## TaAs3 (C2/m)
r2SCAN results
shear elastic modulus: 56 GPa
E: 146 GPa